First-principles data

With r²SCAN+rVV10, we obtain for the reaction Si-O + H2S → Si-SH + H-O of one molecule with one Si-O bond in SiO$_2$ (amorphous) (local geometry of one site selected for a low transition state: Si–O 1.63 Å, Si–O–Si 117°, 4 O nearest neighbours at the attacked Si, 2 Si at the leaving O) (remark: this method missed its lab check on reaction energies; a learned potential made the glass) a ΔE$_r$ with respect to the isolated gas molecule and the empty glass host (exothermic if < 0) of 0.58 eV.

With r²SCAN+rVV10//rev-vdW-DF2, we obtain for the elementary step CH$_3$C(CH$_2$)(CH$_3$)NH$_2$* + * → CH$_3$C(CH)(CH$_3$)NH$_2$* + H* on Mo(110) (remark: not checked against measurements) a reaction energy at infinite separation of the adsorbed species of -0.71 eV.